Simulation summary

Task: estimate the HSE06 result for In4ZnP4S (R3m).
Answer: minimum vertical separation between the two lowest conduction bands near the CBM (HSE06, up to 5 eV) 0.64 eV

Q: What does HSE06 give for Sr2Sc2B4O11 (P-1)?
A: The calculated electronic band gap is 6.47 eV.

Q: What does HSE06, on the structure from r²SCAN+U, of the electrons alone, at long wavelengths give for AlFeNa2Si4O12 (C2)?
A: The birefringence magnitude is 0.019 and the RI is 1.711.

Q: What does HSE06 give for Bi3Ag25O18 (P-3)?
A: The calculated smallest direct band-gap energy Eg,dir is 1.15 eV.

Q: What does TASK give for BeHgS2 (I-42d)?
A: The calculated smallest vertical gap minus fundamental gap at the TASK level is 0.00 eV.

Task: estimate the r2SCAN result for InLuEr (P6_3/mmc) (remark: 4f moments left out; the magnetic order is undecided).
Answer: maximum magnetic moment on an individual atom 0.15 μ_B, magnetic polarization J 0.06 T, unsigned degree of spin polarisation at EF 40 % and energy of the lowest non-ferromagnetic order relative to the ferromagnetic state 1 meV per magnetic atom

Task: estimate the r²SCAN+rVV10 result for Nb2S9 (P-1).
Answer: shear modulus of elasticity 12 GPa and elastic modulus 29 GPa

Q: What does r²SCAN+U give for CoLi4TeO6 (C2)?
A: The ΔHf is -1.88 eV per atom.

Q: What does r²SCAN+rVV10 give for SnAg2SrSe4 (I222)?
A: The ΔHf is -0.80 eV per atom.

Task: estimate the r2SCAN result for the (110) face of AlSmSrO4 (I4mm).
Answer: E_surf 1.40 J/m^2

Q: What does DD-RSH-CAM with spin-orbit coupling give for 2H-WSe2 (P63/mmc)?
A: The calculated electronic band gap is 1.41 eV.
Experimentally, it has a band gap of 1.2 eV (layer-type).

Task: estimate the r²SCAN+rVV10, harmonic result for Zn2Ac3Si4 (C2/m).
Answer: ω_min at cell-doubling q-points (r2SCAN, negative if imaginary) 48 cm-1, frequency of the top phonon branch at Γ at the r2SCAN level, ignoring LO-TO splitting 383 cm-1, lowest zone-center optical phonon frequency from r2SCAN (imaginary modes shown as negative) 76 cm-1, average phonon frequency ⟨ω⟩ calculated with r2SCAN 176 cm-1, E_ZPE (r2SCAN) 32.7 meV/atom and upper-to-lower edge frequency ratio of the lowest phonon band gap (r2SCAN, 1 if no gap) 1.11

Q: What does r2SCAN give for SrMo2O12As2 (P2_1/c)?
A: The magnetization M is 0.00 Bohr magnetons per atom.

Q: What does Boltzmann equation in r²SCAN give for CaTi2SnO6 (Amm2)?
A: The r2SCAN BTE coherent share of κ_lat at 300 K is 9.19 %, the κL anisotropy (max/min) at 300 K from the r²SCAN phonon BTE is 2.02, the r2SCAN phonon thermal conductivity κph in the direction of poorest heat conduction at 300 K is 3.36 W/m·K, the r2SCAN BTE mode-averaged phonon linewidth normalized by frequency at 300 K is 2.49 % and the κl,avg (300 K, phonon BTE, r2SCAN) is 5.20 W/m·K.

Q: What does r²SCAN+D4 give for Sb3AsTe6 (P2_1/m)?
A: The magnetization M is 0.00 Bohr magnetons per atom.

Task: estimate the r2SCAN result for the (211) face of TlBe2Zr2 (P4/mbm).
Answer: E_surf 1.96 J/m^2